## BaIrGa (P4/nmm), 193Ir Mössbauer effect
r2SCAN+rVV10 results
isomeric shift of iridium referred to Ir metal: -0.04 mm/s

## K2Ni2CrSe4 (C2/m)
DFT (r2SCAN) results
Ni–Se nearest-neighbor distance: 2.39 Å
Cr–Se nearest-neighbor distance: 2.58 Å
K–Se nearest-neighbor distance: 3.32 Å

## C8H5ClN4 (P-1)
r2SCAN+rVV10 results
hull distance: 319 meV/atom
atomization energy per atom: 5.17 eV atom⁻¹
ρ: 1.64 g/cm^3

## Fe2IrPt8 (C2/m), 193Ir Mössbauer effect
DFT (r2SCAN) results
isomeric shift of iridium referred to Ir metal: -0.86 mm/s

## LaNiO3 (R-3c)
r2SCAN+U results
11 component of the elastic stiffness tensor in Voigt notation: 257 GPa
12 component of the elastic stiffness tensor in Voigt notation: 133 GPa
13 component of the elastic stiffness tensor in Voigt notation: 122 GPa
33 component of the elastic stiffness tensor in Voigt notation: 299 GPa
44 component of the elastic stiffness tensor in Voigt notation: 91.5 GPa
14 component of the elastic stiffness tensor in Voigt notation: 12.0 GPa

## Sr2Ca4La (P3m1)
DFT (r2SCAN) results
La 5d orbital occupancy per atom: 2.6
band center ε_5d − E_F of occupied La states: -0.82 eV
La 4f orbital occupancy per atom: 0.1
band center ε_4f − E_F of occupied La states: -0.65 eV

## BaAu2Bi2 (P2_1/m)
r2SCAN+rVV10 results
absorption cross section per unit volume of a small sphere in water from 400 to 700 nm: 15 μm²/μm³
absorption cross section per unit volume of a small sphere in water from 700 to 1350 nm: 6.0 μm²/μm³

## MgSbS2I (C2/m)
r2SCAN+rVV10 results
electron effective mass m*: 0.48 m_0

## 1T-TaS2
r2SCAN+rVV10 results
EFG V_zz (Ta): -16.1 ×10²¹ V/m²
(V_xx − V_yy)/V_zz at the Ta site: 0.00
magnitude of e²qQ/h at the Ta site: 1233 MHz
max. NQR freq. (Ta): 264 MHz
EFG V_zz (S): -0.96 ×10²¹ V/m²
(V_xx − V_yy)/V_zz at the S site: 0.00

## Y3SnS2 (Immm), 119Sn Mössbauer effect
DFT (r2SCAN) results
Sn isomer shift relative to CaSnO3 or SnO2: 1.90 mm/s
Sn quadrupole splitting: -0.15 mm/s
EFG V_zz (Sn): 1.60 ×10²¹ V/m²
(V_xx − V_yy)/V_zz at the Sn site: 0.95

## Ca2LaPaS6 (R3)
hybrid DFT (HSE06) results
calculated smallest valence-to-conduction band separation at the same k-point: 3.39 eV
calculated energy gap including spin-orbit interaction: 3.16 eV
calculated minimum vertical band gap in the presence of SOC: 3.19 eV

## Na3Ce2InS6 (C2/m)
r2SCAN shifted to the HSE06 gap results
long-wavelength refractive index: 2.11
optical dielectric constant: 4.45
refractive index at 589 nm: 2.18
long-wavelength refractive-index anisotropy: 0.104
optical anisotropy Δn (589 nm): 0.124
energy at which direct absorption first reaches 1 per micrometre: 2.60 eV